DLPNO-CCSD(T)/CBS//B3LYP-D4 plus ωB97M-V/SMD solvation gives the aq. reaction producing CH3COOH + SiH2(OH)(SiH3) from CH3C(O)OOH + Si2H6 (undissociated species, c = 1 mol/L, pure H2O as implicit solvent only) (remark: checked against only a few measurements) a Gibbs energy of reaction at 25 °C of -418.4 kJ/mol.
harmonic transition-state theory on r2SCAN+rVV10//rev-vdW-DF2 gives the dissociation step *CH2NH2 → *CH2 + *NH2 on the Al-terminated (001) facet of theta-phase CuAl2 (remark: the same calculation in rev-vdW-DF2 missed its lab check on barriers) a log10 of the forward rate constant in s⁻¹ (200 °C) of 2.1, a log10 of the forward rate constant in s⁻¹ (300 °C) of 4.2, a log10 of the forward rate constant in s⁻¹ (400 °C) of 5.7 and a log10 of the backward rate constant in s⁻¹ (300 °C, per site at unit coverages) of -11.8.
DFT (r2SCAN) gives O_N-H_i in GaN (gallium(III) nitride) (charge 0, Cs symmetry, local vibrational mode: the 2nd highest of 4) an isotope shift of the harmonic wavenumber (D in place of the defect's H) of -351.1 cm-1, a harmonic H/D wavenumber ratio (D in place of the defect's H) of 1.373 and an isotope shift of the harmonic wavenumber (¹⁸O in place of ¹⁶O at the defect's O) of -2.3 cm-1.
r2SCAN+rVV10 gives the band of the Si-O stretch of OH bonded to Si (mixed with the motion of the slab's own bonds; bend of OH bonded to Si; the higher in wavenumber of 2 such; 3 modes per cell) at the reacting site after the step O-H* + O-MoCl4* → (O)2MoCl3* + HCl (earlier: MoCl5 binds at O-H and loses Cl as HCl) on OH-terminated amorphous SiO2 (4.1 OH nm⁻²) (cell covering 1.5 square nanometres) (remark: not checked against measurements; one small patch, and a learned potential made the glass; the product may have lower forms) an infrared intensity (per cell, field normal to the surface) of 11 km/mol.
r2SCAN+rVV10//rev-vdW-DF2 predicts that MoF6_ad on the Si termination of tetragonal MoSi2(112) already bearing F adatoms at an areal density of 9.7 nm⁻² (1.24 nm² of surface per periodic cell) (remark: the same calculation in rev-vdW-DF2 missed its lab check on clean surfaces; the surface itself rearranges; the layer rearranges into a higher form than its reference, and a lower one may exist; an adsorbed state may be short-lived; a ligand has nearly left the adsorbed molecule; may include a further rebuilding of the surface) has a change in adsorption energy from the clean surface (positive if weaker) of 1.97 eV.
r2SCAN+rVV10 predicts that the reaction OH* → O* + H* (ligand's decomposition on a metal; following H2O → OH* + H) on clean (111) surface of Ir (cell cross-section 1.02 nm² parallel to the surface) (remark: not checked against measurements) has a reaction energy of -0.26 eV.
HSE06 ΔSCF on r2SCAN+rVV10 geometries predicts that a C atom (in CO; bonded to O, and to N and Si of the surface) of reacted CO (turned into CH2NO (with NH2 from the slab, on Si)) on β-Si3N4 (0001) with surface densities of 6.0 nm⁻² for NH2 and 6.0 nm⁻² for NH (coverage = 0.67/nm2) (remark: its lab check passed, but had no case like this; other products may be lower; less sure, as electrons probably drifted into a level that the hole pulls down) has a core-level C 1s binding energy (from the vacuum level of the adsorbate-free surface, calibrated to one measured line) of 291.09 eV.
transition-state theory on rev-vdW-DF2//r2SCAN+rVV10 gives tetrakis(dimethylamido)titanium adsorbed on a full inhibitor layer of (dimethylamino)trimethylsilane (bound by SiMe3(NMe2) → SiC5H14N* + ½ H2; 1.9 per nm²) on Ru(0001) (clean surface) (10 Pa gas pressure, 1.57 nm² cell) (remark: not checked against measurements; with estimated vibrations) a log10 of the equilibrium fractional coverage by the intact molecule, ignoring reactions (250 °C) of -10.2.